Computed values

bare hexagonal La2O3(0001) surface, surface O atom (bonded to 4 La; 1.0 Å below the adsorbate-free surface's top heavy atom) beside reacted SiH2Cl2 (split into ClH2Si (on La and O) and Cl (on La)), adsorbate coverage of 0.83 per nm² by r²SCAN+rVV10 (remark: other products may be lower) → min. O-La bond distance 2.32 Å, largest bond length d(O–La) 2.52 Å